Calculated properties

second structure of the Σ13(510) grain boundary in Cu / r2SCAN meta-GGA / grain boundary formation energy 1.06 J/m^2 / grain boundary excess volume 0.339 Å / specific resistance 0.1449 fΩ m²